r²SCAN predicts that Tl2Ag5F12 [P-1] has an average Bader volume per Tl atom of 14.7 Å³, an average Bader volume per Ag atom of 17.7 Å³ and an average Bader volume per F atom of 13.6 Å³.
r²SCAN gives Y3PdAl2 [P4/mmm] an average Bader volume per Y atom of 16.9 Å³, an average Bader volume per Pd atom of 28.3 Å³ and an average Bader volume per Al atom of 28.9 Å³.
r²SCAN+rVV10 predicts that C28H22Cl2N2 [P-1] has an average Bader volume per C atom of 10.5 Å³, an average Bader volume per H atom of 5.6 Å³, an average Bader volume per N atom of 13.4 Å³ and an average Bader volume per Cl atom of 37.2 Å³.
r²SCAN gives Nd5Ru19P12 [P-62m] an average Bader volume per Nd atom of 17.2 Å³, an average Bader volume per Ru atom of 15.5 Å³ and an average Bader volume per P atom of 13.8 Å³.
r²SCAN+rVV10 predicts that CsMgInAs2 [C2/m] has an average Bader volume per Cs atom of 41.2 Å³, an average Bader volume per Mg atom of 6.8 Å³, an average Bader volume per In atom of 24.5 Å³ and an average Bader volume per As atom of 41.8 Å³.
r²SCAN+rVV10 gives NaHgAs [Fddd] an average Bader volume per Na atom of 10.4 Å³, an average Bader volume per Hg atom of 33.7 Å³ and an average Bader volume per As atom of 38.8 Å³.
r²SCAN predicts that V3C2 [P2_1/m] has an average Bader volume per V atom of 9.9 Å³ and an average Bader volume per C atom of 10.7 Å³.
r²SCAN gives platinum(IV) selenide [Pnma] an average Bader volume per Pt atom of 18.1 Å³ and an average Bader volume per Se atom of 23.4 Å³.
r²SCAN+rVV10 predicts that Sr2CaP2 [Ibam] has an average Bader volume per Sr atom of 21.9 Å³, an average Bader volume per Ca atom of 15.1 Å³ and an average Bader volume per P atom of 45.1 Å³.
r²SCAN gives BaPt2Cu [R-3m] an average Bader volume per Ba atom of 28.4 Å³, an average Bader volume per Pt atom of 24.7 Å³ and an average Bader volume per Cu atom of 16.6 Å³.
r²SCAN gives Ag2BiGaS4 [Pmn2_1] an average Bader volume per Ag atom of 22.2 Å³, an average Bader volume per Bi atom of 26.3 Å³, an average Bader volume per Ga atom of 12.6 Å³ and an average Bader volume per S atom of 27.2 Å³.
r²SCAN predicts that La2O2(SeO3) [Pc] has an average Bader volume per La atom of 19.5 Å³, an average Bader volume per Se atom of 18.3 Å³ and an average Bader volume per O atom of 15.6 Å³.
r²SCAN predicts that B2 FeCo [Pm-3m] has an average Bader volume per Fe atom of 10.9 Å³ and an average Bader volume per Co atom of 11.9 Å³.
r²SCAN+rVV10 predicts that Rb2IrCl4F2 [C2/m] has an average Bader volume per Rb atom of 26.1 Å³, an average Bader volume per Ir atom of 13.3 Å³, an average Bader volume per Cl atom of 29.1 Å³ and an average Bader volume per F atom of 16.8 Å³.
r²SCAN predicts that Sr2PdGaN [P2_1/m] has an average Bader volume per Sr atom of 20.0 Å³, an average Bader volume per Pd atom of 35.9 Å³, an average Bader volume per Ga atom of 19.5 Å³ and an average Bader volume per N atom of 19.4 Å³.
r²SCAN gives Ti2CuZn [P4/mmm] an average Bader volume per Ti atom of 11.6 Å³, an average Bader volume per Cu atom of 17.6 Å³ and an average Bader volume per Zn atom of 18.9 Å³.
r²SCAN+rVV10 gives C7H4Ag2O6S [C2/c] an average Bader volume per Ag atom of 18.8 Å³, an average Bader volume per H atom of 4.3 Å³, an average Bader volume per C atom of 9.2 Å³, an average Bader volume per O atom of 14.2 Å³ and an average Bader volume per S atom of 5.1 Å³.
r²SCAN+rVV10 predicts that C17H18N2O [P2_1] has an average Bader volume per C atom of 10.0 Å³, an average Bader volume per H atom of 6.3 Å³, an average Bader volume per O atom of 18.7 Å³ and an average Bader volume per N atom of 10.9 Å³.
r²SCAN gives MnFe [Pmmn] an average Bader volume per Mn atom of 12.3 Å³ and an average Bader volume per Fe atom of 12.8 Å³.
r²SCAN+rVV10 gives AgPtH2Cl8 [C2/m] an average Bader volume per Ag atom of 16.9 Å³, an average Bader volume per Pt atom of 14.2 Å³, an average Bader volume per H atom of 3.3 Å³ and an average Bader volume per Cl atom of 28.1 Å³.
r²SCAN+rVV10 predicts that Cs2TaAt6 [I4/mmm] has an average Bader volume per Cs atom of 40.3 Å³, an average Bader volume per Ta atom of 17.0 Å³ and an average Bader volume per At atom of 51.7 Å³.
r²SCAN+rVV10 gives K2VSe2S [P-1] an average Bader volume per K atom of 21.9 Å³, an average Bader volume per V atom of 10.8 Å³, an average Bader volume per Se atom of 43.5 Å³ and an average Bader volume per S atom of 32.4 Å³.
r²SCAN predicts that Sr2Ir3Ge5 [Ibam] has an average Bader volume per Sr atom of 16.9 Å³, an average Bader volume per Ir atom of 23.2 Å³ and an average Bader volume per Ge atom of 17.3 Å³.
r²SCAN+rVV10 gives CsTlHg2Se4 [I222] an average Bader volume per Cs atom of 37.1 Å³, an average Bader volume per Tl atom of 25.4 Å³, an average Bader volume per Hg atom of 28.3 Å³ and an average Bader volume per Se atom of 35.6 Å³.